Computed values

La$_{4}$Cu$_{3}$Ge (space group Pmm2, #25) (+0.8% equibiaxial strain in (001)) was studied in MS-B86bl, where its DOS within ~0.2 eV of E$_{F}$ equals 1.064 states/eV per atom.
Sr$_{2}$MgSb$_{2}$ (space group Cmc2$_{1}$, #36) (uniaxial strain ε = -1.6% along [001]) was studied in PET-MAD-S 1.6 (machine-learned potential) (remark: without LO-TO splitting), where its top zone-centre optical mode equals 253 cm-1.
rhombohedral Al$_{4}$C$_{3}$ (-3% equibiaxial strain in (10$\bar{1}$0)) was studied in r2SCAN, where its strain component in the direction normal to (10$\bar{1}$0) equals 1.628 %.
Hf$_{2}$ZrCN (space group R3m, #160) was studied in HSE06, where its DOS within ~0.2 eV of E$_{F}$ equals 0.497 states/eV per atom.
Within PBEsol, W$_{2}$RhCo (space group I4/mmm, #139) (remark: without LO-TO splitting) is found to have a top zone-centre optical mode of 257 cm-1.
ordered CaSi$_{0.5}$Ge$_{1.5}$O$_{5}$ (space group P$\bar{1}$, #2) was studied in r2SCAN, where its conduction-band effective mass equals 0.37 m₀.
ordered AlAs$_{0.25}$Sb$_{0.75}$ (space group P3m1, #156) was studied in PET-OMat-S (machine-learned potential), where its C44 equals 24.70 GPa, its Poisson's ratio (Voigt–Reuss–Hill average) equals 0.260, its H$_{V}$ (empirical estimate) equals 4.434 GPa, its speed of sound (longitudinal, polycrystalline) equals 4.763 km/s, its polycrystalline transverse sound velocity equals 2.713 km/s and its Debye characteristic temperature from elastic data equals 293.8 K.
HfTiZr2N (space group Pmmm) was studied in HSE12, where its volume per atom equals 17.4 Å3/atom.
Within r2SCAN, ordered In$_{0.5}$Ga$_{0.5}$P$_{0.5}$Sb$_{0.25}$As$_{0.25}$ (space group P2, #3) is found to have a volume per atom of 25.7 Å3/atom.
Within HISS, SrTiPt$_{2}$Ga (space group I$\bar{4}$m2, #119) (-0.5% equibiaxial strain in (001)) is found to have a volume per atom of 19.9 Å3/atom.
Sn3Se4Te2 (space group P3m1) was studied in rVV10 (remark: without LO-TO splitting), where its top zone-centre optical mode equals 205 cm-1.
Within HISS, CoSnO$_{2}$ (space group P6$_{3}$/mmc, #194) is found to have a wavenumber of the lowest-lying optical phonon at the Brillouin zone centre (negative if imaginary) of 44.21 cm-1.
Within HSE06, Y$_{3}$PtAl$_{3}$Sn$_{2}$ (space group P$\bar{6}$2m, #189) (in the unit cell of Y$_{3}$CoAl$_{3}$Sn$_{2}$) is found to have a calculated band gap of 0.00 eV.
Within LDA, Cu2InGaO4 (space group Pnnm) is found to have a conduction-band effective mass of 0.49 m₀.
Within SOGGA11, ordered Ga$_{0.6}$Al$_{0.4}$As$_{0.8}$Sb$_{0.2}$ (space group Imm2, #44) is found to have an E$_{form}$ of -0.31 eV atom⁻¹.
ordered ZnSe$_{0.5}$Te$_{0.5}$ (space group Pmn2$_{1}$, #31) was studied in r2SCAN, where its conduction-band effective mass equals 0.12 m₀.
RbAgBr$_{2}$ (space group R$\bar{3}$m, #166) (in the unit cell of RbKBr$_{2}$) was studied in evGW0@r2SCAN, where its calculated lowest direct bandgap equals 4.617 eV.
Hf4PtCu (space group P4/mmm) was studied in PBEsol+SOC, where its DOS within ~0.2 eV of E$_{F}$ equals 0.599 states/eV per atom.
Within PBEsol, BeCd$_{4}$Se$_{5}$ (space group I$\bar{4}$, #82) is found to have a hole conductivity effective mass (directional harmonic mean) of 0.220 m₀, a Voigt–Reuss–Hill shear modulus of 19.98 GPa, a modulus of elasticity (Hill average) of 53.61 GPa, a C11 of 77.48 GPa and a C12 of 42.11 GPa.
Within HSE06, TiNb$_{2}$TaC$_{4}$ (space group Pmm2, #25) is found to have a DOS within ~0.2 eV of E$_{F}$ of 0.280 states/eV per atom.
Within HSE06, ordered In$_{0.5}$Ga$_{0.5}$As$_{0.25}$Sb$_{0.5}$P$_{0.25}$ (space group Pm, #6) is found to have an enthalpy of mixing ΔH$_{mix}$ from the Pm end members In$_{2}$Ga$_{2}$AsSb$_{3}$ and In$_{2}$Ga$_{2}$AsP$_{3}$ of 34.83 meV/atom.
Measurements on CaMoO4 (I41/a) find a refractive index of 1.97 (powellite, at 589 nm, single listed index) and a size of the birefringence of 0.011 (powellite, at 589 nm). scheelite-type CaMoO$_{4}$ was studied in SG4, where its average high-frequency dielectric constant equals 3.991, its long-wavelength refractive index n$_{∞}$ averaged over polarisation directions equals 1.998 and its birefringence n$_{∥}$ − n$_{⊥}$ relative to the optic axis equals 0.008.
In experiments on Cu3PS4 (Pmn21), the highest zone-centre phonon is 539 cm⁻¹ (298 K, A' mode, IR and Raman). Cu$_{3}$PS$_{4}$ (space group Pmn2$_{1}$, #31) was studied in r2SCAN (remark: without LO-TO splitting), where its top zone-centre optical mode equals 497 cm-1.
Within PBEsol, ordered Ba$_{0.5}$Ca$_{0.5}$IrGe$_{3}$ (space group Amm2, #38) (under 9 GPa) is found to have a DOS within ~0.2 eV of E$_{F}$ of 0.346 states/eV per atom.